First-principles data

HSE06 on r2SCAN geometries gives an In atom (bonded to 5 O; to 6 O without the defect; 2.58 Å from the defect) at an O vacancy (charge 0; the missing O was bonded to 4 In; nearest metals In at 1.9 Å, In at 2.3 Å, In at 2.6 Å, In at 2.6 Å and In at 2.8 Å) in amorphous indium gallium zinc oxide with an atomic ratio of In:Ga:Zn = 3:1:1 (remark: such values missed their lab check, which had only other elements; a learned potential made the glass; it may ionize in a larger cell) a nuclear quadrupole interaction constant C_Q(¹¹⁵In) of -271 MHz.